According to r2SCAN+rVV10, Be4P2Te (No. 156) has a volume of 15.7 Å³ per atom. At the r²SCAN level, HfMo2O6 (No. 14) shows a volume of 11.5 Å³ per atom.